First-principles data

Zn(112̄0) surface in P6₃/mmc, 15.7 Å slab, relaxed in a 1×1 cell, cleaved between atomic planes 1.30 Å apart, one of the two faces, Zn atom 0.02 Å below the topmost atom by r²SCAN (remark: may depend on the slab's thickness) → outward relaxation relative to the bulk-terminated position -0.26 Å, displacement parallel to the surface from the ideal bulk site 1.22 Å, partial charge from Bader analysis 0.01 e, minimum Zn-Zn distance 2.459 Å
transition state of the gas-phase protolysis Ni(Me-amd)2 + HCOOH → Ni(Me-amd)(HCOO) + HMe-amd, singlet path; HMe-amd: N,N'-dimethylacetamidine, Me-amd: N,N'-dimethylacetamidinate by ωB97X-D3(BJ) (remark: spin-contaminated) → imaginary-mode wavenumber (magnitude) 67 1/cm, overall charge on the first reactant's atoms by Hirshfeld (stockholder) partitioning 0.33 e, absolute value of the total spin population summed over the first reactant's atoms 0.04
AlN with dual cation substitution by Zn (16.7%) and Ti (16.7%) in the layered-hexagonal (h-BN-type) phase, layers held planar, pinned to the wurtzite polymorph's (0001) surface mesh, biaxial in-plane strain of -2%, cation disorder from a single Al₃₂Zn₈Ti₈N₄₈ SQS by r²SCAN (remark: not checked against measurements) → lattice parameter a 3.105 Å, c-axis length 4.671 Å
cristobalite-like GeSe₂ in I4̄2d, boron replacing selenium by G0W0@r2SCAN + r2SCAN+rVV10 relaxation energies (remark: a charge may not be stable; not converged with the cell's size; not checked against measurements) → (-1/-2) defect level above the top of the valence band 2.09 eV, (-2/-3) defect level above the top of the valence band 2.24 eV